formula	symmetry	case	theory	remark	result	observed
BiSbTe	Pnma	-	r2SCAN+rVV10	-	volume 33.1 Å³ per atom	-
Cd3BeTe4	P-43m	-	r2SCAN+rVV10	-	density 5.69 g/cm³; energy above competing phases 29 meV/atom; cohesive energy 2.69 eV/atom	-
jagüéite (Cu2Pd3Se4)	-	-	PBEsol	-	density 8.32 g/cm³; energy above competing phases 4 meV/atom; states at Fermi level 0.24 per eV per atom	density 8.02 g/cm³ (jagueite, natural, slightly Ag-bearing, X-ray density)
MgHg2Cd2Se5	I-4m2	-	HSE06 with spin-orbit coupling	-	calculated band gap 0.86 eV	-
Cu2MgSnTe4	I-42m	neutral V_Cu defect, Cu-rich conditions	r2SCAN+rVV10	-	formation energy 0.26 eV	-
Gd2BiO2	I4/mmm	-	r²SCAN	-	shear modulus 36 GPa; Young's modulus 92 GPa	-
Ag8Hg3Sn4ReSe16	P1	-	r2SCAN+rVV10	the magnetic order is undecided	largest atomic moment 0.46 μB; magnetisation 0.01 T; lead of parallel spins over the best other order -1 meV per magnetic atom	-
Ca2NiIrO6	P21/c	-	r²SCAN	-	shear modulus 70 GPa; Young's modulus 182 GPa	-
Fe2Rh5Ge	Pbam	-	r²SCAN	-	bulk modulus 226 GPa	-
ordered In0.25Ga1.75Se5	Cm	(10-1) surface	r2SCAN+rVV10	-	surface energy 0.15 J/m²	-
Y3AlN	Pm-3m	(210) surface	r2SCAN+rVV10	-	surface energy 1.69 J/m²	-
YCoNi4	Cmmm	-	r²SCAN	-	largest atomic moment 1.92 μB; magnetisation 0.48 T; size of the spin polarisation at Fermi level 58 %; lead of parallel spins over the best other order 36 meV per magnetic atom	-
Ti6Rh7Al16	Fm-3m	-	r²SCAN	-	formation energy -0.80 eV per atom	-
ZrSnTe	P4/nmm	-	r²SCAN	-	formation energy -0.78 eV per atom	-
In15GaSb16	Cm	(010) surface	r2SCAN+rVV10	-	surface energy 0.50 J/m²	-
Sr2NiMoO6	I4/m	ion: Cu, by: interstitial, directions: 1	r2SCAN+U (on a learned potential's structures, which DFT didn't relax again where its forces were small, with any size correction from that potential's own relaxations)	here with no correction for the supercell's size	migration barrier for interstitial Cu along the easiest path 0.66 eV	-
Sc4SnN3	P63/mmc	-	r²SCAN	-	net magnetic moment 0.00 μB per atom	-
K2(BF4)F2	Cm	-	HSE06	-	calculated least direct gap 4.69 eV	-
PtTl	P63/mmc	-	r²SCAN	-	bulk modulus 107 GPa	-
CaGeF6	R-3	-	HSE06	-	calculated least direct gap 9.03 eV	-
6H-CaAlSi	P63/mmc	-	r²SCAN	-	surface energy of the lowest termination of the easiest face 0.91 J/m²; work function of the lowest termination of the easiest face 4.30 eV	-
Gd6Zn23	Fm-3m	-	r2SCAN+rVV10	-	calculated band gap 0.00 eV	-
Y2MnIr3	P63/mmc	neutral Mn vacancy	r²SCAN	-	change of the net moment by a vacancy 2.89 μB	-
Tb2Fe3Al	R-3m	-	r²SCAN	-	formation energy -0.13 eV per atom	-
SnVO4	Cmmm	-	r2SCAN+U+rVV10	-	density 5.95 g/cm³; energy above competing phases 26 meV/atom	-
InBi	P4/nmm	-	r2SCAN+rVV10	-	mean energy of a set of vacancies 1.07 eV	-
ScMn4P2	P42/mnm	-	r²SCAN	-	net magnetic moment 0.00 μB per atom	-
Fe2Zn5	P3m1	-	r²SCAN	-	volume 13.6 Å³ per atom	-
Ba3SiO5	I4/mcm	-	r2SCAN+rVV10, averaged at 300 K	-	mean hole mass 1.34 mₑ	-
ordered Bi2Te0.5S2.5	C2/m	-	G0W0 with spin-orbit coupling	-	calculated band gap 0.40 eV	-
Ca2Sn3O8	C2/m	-	r²SCAN	-	electrons' distance to the next band at their edge 3.38 eV; holes' least distance to the next band, among the states near their edge 0.00 eV; hole mass in the lightest direction 3.35 mₑ; hole mass in the heaviest direction 21.85 mₑ; distance from the holes' edge to the other spin's 0.00 eV; holes' distance to the next band at their edge 0.23 eV	-
ZnBeO2	I-42d	-	r2SCAN, harmonic	-	lowest optical phonon at Γ (negative if imaginary) by r2SCAN 174 cm⁻¹; highest phonon at Γ without the LO shift by r2SCAN 722 cm⁻¹; lowest phonon among the waves that double the cell (negative if imaginary) by r2SCAN 114 cm⁻¹; most imaginary phonon (negative, or 0 if there is none) by r2SCAN 0 cm⁻¹; top of the phonon spectrum by r2SCAN 903 cm⁻¹; mean phonon frequency by r2SCAN 464 cm⁻¹	-